Calculated properties

mBEEF run on hexagonal MoRu3Co2 (P-6m2) finished: near-Fermi-level density of states (DOS, window half-width ≈ 0.2 eV) = 0.964 states/eV per atom, spin polarization around the Fermi energy = 2.32 %, maximum spin magnetic moment on a single atom = 1.614 μ_B
HSE run on Cu3Au-type TiPt3 (remark: doubtful) finished: near-Fermi-level density of states (DOS, window half-width ≈ 0.2 eV) = 0.180 states/eV per atom, ⟨vF⟩ = 4.260 10⁵ m/s
HSE run on Mg3Pt2Cd2 (R-3m) finished: near-Fermi-level density of states (DOS, window half-width ≈ 0.2 eV) = 0.307 states/eV per atom
r²SCAN run on Sb3GaS4Te2 (Cm), on the lattice of In3GaS4Te2 finished: near-Fermi-level density of states (DOS, window half-width ≈ 0.2 eV) = 0.130 states/eV per atom